HfMoO4 (space group I41/amd) by r2SCAN+U → magnitude of the spin contribution to the molybdenum magnetic moment in the presence of SOC 1.31 μ_B, total spin moment M_spin with spin–orbit coupling (SOC) 2.00 μB per formula unit